Experimentally, unstrained PtSn (B8_1, P63/mmc) has a band gap of 0 eV (a metal, no gap). At the HSE06 level, NiAs-type PtSn (space group P63/mmc) (-0.8% (11-20) biaxial strain) shows a calculated band gap of 0.00 eV.

According to SCAN+rVV10, LuScS2Br2 (space group Pmm2) has a calculated band gap of 2.51 eV.

According to HISS, CsRb3Au2HCl (space group Pm) has a calculated band gap of 3.07 eV.

At the B3LYP level, Mg2CdBN3 (space group P63/mmc) shows a calculated band gap of 1.18 eV.

At the HISS level, ScNbMoGa (space group P4mm) shows a calculated band gap of 0.00 eV.

According to PBEsol, NaBiHf2O6 (space group R3) has a calculated band gap of 3.19 eV.

According to r2SCAN, La4ZnIn (space group P4/mmm) has a calculated band gap of 0.00 eV.

At the HSE06 level, Mg2ZnSSe2 (space group Cmc21) shows a calculated band gap of 3.55 eV.

According to HSE06, BSe (space group R3m) (fixed BS cell) has a calculated band gap of 2.27 eV.

At the HSE06 level, Ga3Al2AsBi4 (space group Imm2) shows a calculated band gap of 0.00 eV.

According to HSE06, GaAlSb2 (space group R3m) (+2.4% biaxial strain in the (0001) plane) has a calculated band gap of 0.45 eV.

At the r2SCAN level, Sc8Te7S5 (space group C2) shows a calculated band gap of 0.54 eV.

At the HSE06 level, LaBi2 (space group Pnma) shows a calculated band gap of 0.00 eV.

When unstrained BiNbO4 (phase not stated) is measured, the band gap is 3.5 eV. According to SCAN, BiNbO4 (space group C2/c) (+2% (001) biaxial strain) has a calculated band gap of 3.08 eV.

At the HSE06 level, Al2BP3 (space group Imm2) (+2.25% biaxial strain in the (001) plane, other dimensions held) shows a calculated band gap of 1.64 eV.

At the PBEsol level, Sr2OTe (space group P4/nmm) shows a calculated band gap of 1.83 eV.

According to HSE06, InAl3As4 (space group Amm2) has a calculated band gap of 1.89 eV.

According to r2SCAN, In4Sb3Bi (space group P-43m) has a calculated band gap of 0.00 eV.

According to WC, NaK3ZrSe4 (space group P-43m) has a calculated band gap of 1.98 eV.

In the lab, ScN (Fm-3m) shows a band gap of 0.9 eV. According to PBE0+SOC, ScN (space group R3m) has a calculated band gap of 4.56 eV.

At the optB88-vdW level, BaIn2AgZn (space group I4mm) shows a calculated band gap of 0.00 eV.

At the LDA level, ZrTe2 (space group R-3m) (at 1.5 GPa) shows a calculated band gap of 0.00 eV.

According to r2SCAN, Hf2Zr3Ga (space group P4/mmm) has a calculated band gap of 0.00 eV.

According to OFR2, In6S2Se2Te5 (space group C2/m) (fixed Sb6S2Se2Te5 cell) has a calculated band gap of 0.00 eV.